Simulation summary

La$_{2}$Ni$_{4}$AgGe$_{3}$ (P-4m2, #115)
functional: r2SCAN meta-GGA
E$_{form}$: -0.6 eV/atom

Na$_{2}$Mo$_{3}$Te$_{3}$O$_{16}$ (C2, #5)
functional: r²SCAN+rVV10
E$_{form}$: -1.8 eV/atom

LaGaTe$_{2}$ (R-3m, #166)
functional: HSE06+D3
E$_{form}$: -1.1 eV/atom

MgSc$_{2}$O$_{4}$ (Fd-3m, #227)
functional: PBE0
E$_{form}$: -3.4 eV/atom

CdGa$_{4}$Sb$_{4}$Se (Cm, #8)
functional: r²SCAN+rVV10
E$_{form}$: -0.3 eV/atom

Mn$_{2}$Co$_{3}$Ga (Immm, #71)
functional: r2SCAN meta-GGA
E$_{form}$: -0.2 eV/atom

La$_{2}$PbTe (P4/mmm, #123)
functional: r²SCAN+rVV10
E$_{form}$: -1.4 eV/atom

SiS (Cmc2$_{1}$, #36)
functional: r²SCAN+D4
E$_{form}$: -0.5 eV/atom

Cd$_{2}$P$_{2}$Se$_{6}$ (C2/m, #12)
functional: r²SCAN+rVV10
E$_{form}$: -0.4 eV/atom

TiTa8W2 (C2/m)
functional: DFT (PBEsol)
E$_{form}$: 0.0 eV/atom

V2Mo2O11 (R-3m)
functional: r2SCAN meta-GGA
E$_{form}$: -2.2 eV/atom

LaSc$_{2}$N$_{3}$ (P-3m1, #164)
functional: HSE06 hybrid DFT
E$_{form}$: -1.7 eV/atom

LaMgAl$_{4}$ (P6/mmm, #191)
functional: r2SCAN meta-GGA
E$_{form}$: -0.3 eV/atom

alpha-BiAsO$_{4}$
functional: r2SCAN meta-GGA
E$_{form}$: -1.4 eV/atom
observed: BiAsO4 (phase not stated): formation enthalpy = -1.3736 eV/atom (298.15 K)

YWN$_{2}$ (P6$_{3}$/mmc, #194)
functional: r2SCAN meta-GGA
E$_{form}$: -0.9 eV/atom

PdZn$_{15}$Sn$_{16}$Sb$_{32}$ (P-4, #81)
functional: HSEsol
E$_{form}$: -0.1 eV/atom

BaCu$_{2}$SnS$_{4}$ (I222, #23)
functional: r2SCAN meta-GGA
E$_{form}$: -0.9 eV/atom

zincblende MgS
functional: r²SCANh
E$_{form}$: -1.7 eV/atom
observed: MgS (Fm-3m): formation enthalpy = -351.6 kJ/mol (298 K)

Na2MnSiO4 (Pc)
functional: r²SCAN+U
E$_{form}$: -2.5 eV/atom

Mg4VO5 (R-3m)
functional: r2SCAN meta-GGA
E$_{form}$: -2.8 eV/atom

CaHgPb (P6$_{3}$/mmc, #194)
functional: DFT (PBEsol)
E$_{form}$: -0.4 eV/atom

La$_{3}$In$_{5}$O$_{12}$ (Ia-3d, #230)
functional: r2SCAN meta-GGA
E$_{form}$: -2.5 eV/atom

MgNiGe$_{2}$O$_{6}$ (R3, #146)
functional: r²SCAN+U
E$_{form}$: -2.0 eV/atom

Ca$_{3}$PdGe$_{3}$ (Cmcm, #63)
functional: r2SCAN meta-GGA
E$_{form}$: -0.7 eV/atom